| Crystal | System | Theory | Remark | Mean Cl-Ru ICOHP (added Cl bonded to 2 Ru) [eV] | Mean Cl-Ru bond order ICOBI (added Cl bonded to 2 Ru) |
|---|---|---|---|---|---|
| initially bare Ru(10-10), after adsorbing 1.1 Cl per nm² | 0.92 nm² cell | r²SCAN+rVV10 | from a provisional projection; its electronic state is in doubt; r2SCAN+rVV10's magnetism here may be an artefact | -2.44 | 0.36 |